Computed values

Within HISS, Sn substituting for As in ZrNi5As (space group P4/mmm) (1 in 4) is found to have a N(E) within ~0.4 eV of E_F of 0.255 states/eV per atom.